First-principles data

DFT-PBEsol run on theta-aluminum oxide, Si_i, lowest-energy structure on the migration pathway (remark: not checked against measurements) finished: Ω_rel at q = 0 = 19.2 Å^3
DFT (r2SCAN) run on 4H-silicon carbide, Be_Si–Al_Si complex, most stable geometry for each charge state (remark: the spin is unsure; not checked against measurements) finished: Ω_rel at q = 0 = 2.5 Å^3, dE_f/dε for biaxial strain in the (001) plane, tension positive, q = 0 = -19 meV/%, dE_f/dε for uniaxial stress ∥ [100] (ε > 0 in tension, q = 0, min. over orientations) = -45 meV/%, rate of change of the formation energy with uniaxial-stress tensile strain along [100], q = 0, highest value over orientations = 11 meV/%
DFT (r2SCAN) run on wurtzite GaN [P63mc], Sc on Ga's site next to interstitial N, in its lowest form at each charge (remark: not checked against measurements) finished: relaxation volume for q = +1, E_F at the VBM = 17.5 Å^3, relaxation volume at charge +1, Fermi level at the bottom of the conduction band = 23.2 Å^3, biaxial strain coefficient of the formation energy ((001) plane, tensile strain positive) in charge state +1, Fermi energy at the valence-band maximum = -482 meV/%, rate of change of the formation energy with uniaxial-stress tensile strain along [100], q = +1, Fermi energy at the valence band edge, lowest value over orientations = -193 meV/%, strain coefficient of the formation energy (tension positive) for uniaxial loading along [100] with free lateral relaxation, most positive over orientations, charge +1, Fermi level at E_V = -102 meV/%
hybrid DFT (HSE06) run on wurtzite AlN [P63mc], Sc on Al's site next to a vacancy of Al, in its lowest form at each charge (remark: not checked against measurements) finished: relaxation volume for q = -3, E_F at the VBM = 12.3 Å^3, relaxation volume at charge -3, Fermi level at the bottom of the conduction band = -8.7 Å^3, biaxial strain coefficient of the formation energy ((001) plane, tensile strain positive) in charge state -3, Fermi energy at the valence-band maximum = -771 meV/%, rate of change of the formation energy with uniaxial-stress tensile strain along [100], q = -3, Fermi energy at the valence band edge, lowest value over orientations = -290 meV/%, strain coefficient of the formation energy (tension positive) for uniaxial loading along [100] with free lateral relaxation, most positive over orientations, charge -3, Fermi level at E_V = -265 meV/%